DFT results

formula  symmetry  case  method  quadrupole coupling eQVzz/h of ²⁷Al [MHz]  net spin on the atom (in its Voronoi cell) [electrons]
alpha-Al2O3  R-3c  vacancy of Al, charge -2, spin 1/2, about C1 symmetry, nucleus: Al with 6 O at 1.86 to 1.94 Å, 1.89 Å from the atom with the most spin  r²SCAN on HSE06 geometries  -3.18  -0.005